First-principles data

RPBE ΔSCF on r²SCAN+rVV10 geometries run on bare Ir(111), surface Ir atom (bonded to 9 Ir, and to N of the adsorbate; 0.1 Å above the adsorbate-free surface's top heavy atom) beside intact adsorbed NMe3, coverage 0.98 per nm² (remark: its lab check passed, but had no case like this) finished: Fermi-referenced Ir 4f7/2 XPS binding energy calibrated to a single measured peak = 60.61 eV, Ir 4f7/2 CLS relative to the substrate component = -0.19 eV